DFT results

## NiVOSeBr [Pmmn]
r2SCAN, from the optical spectrum results
plasma energy of the free electrons: 2.13 eV